When Ag$_4$FrCl$_7$ in Immm is calculated with r²SCAN+rVV10, the Ag 4d electron count per atom (filled states) is 9.7, the occupied Ag 4d band center relative to the Fermi level is -2.85 eV, the Cl 3p electron count per atom (filled states) is 5.5 and the occupied Cl 3p band center relative to the Fermi level is -2.78 eV.
We ran r2SCAN on Al$_{11}$NbCa in C2/m and found that its bulk resistivity times mean free path along the axis where the product is largest is 26.6 ×10⁻¹⁶ Ω m².
We ran r2SCAN on ordered Cu$_3$Sn$_{0.5}$Ge$_{0.5}$ in Pmm2 and found that its Re(ε) at 633 nm is 0.55 and its ε$_2$ at 633 nm is 17.
We ran r²SCAN+rVV10 on ThCaTl$_2$Se$_4$ in P2/m and found that its electron effective mass is 1.50 mₑ.